With r2SCAN+rVV10, we obtain for lanthanum sulfide (#206) a band gap pressure coefficient of -25.4 meV/GPa, a calculated hydrostatic deformation potential of the gap (dE_g/dlnV) of 1.54 eV, a calculated aV (lowest direct gap) of 1.27 eV and a bulk modulus of 60.8 GPa. With r²SCAN, we obtain for Y6Cu11O24 (#2) a band gap pressure coefficient of -5.2 meV/GPa, a calculated hydrostatic deformation potential of the gap (dE_g/dlnV) of 0.79 eV, a logarithmic volume derivative of the magnetic moment of 0.12 and a bulk modulus of 151 GPa. With r2SCAN+rVV10, we obtain for C17H12ClNO (P-1) a band gap pressure coefficient of -63.6 meV/GPa, a calculated hydrostatic deformation potential of the gap (dE_g/dlnV) of 0.69 eV, a calculated aV (lowest direct gap) of 0.54 eV and a bulk modulus of 10.9 GPa. With r²SCAN, we obtain for spodiosite-type Ca2(AsO4)Cl a band gap pressure coefficient of 41.1 meV/GPa, a calculated hydrostatic deformation potential of the gap (dE_g/dlnV) of -2.58 eV, a calculated aV (lowest direct gap) of -3.17 eV and a bulk modulus of 62.7 GPa.